Simulation summary

When RbK2ZrF7 (Cm) is calculated with r2SCAN, the formation energy from the elements is -3.56 eV/atom.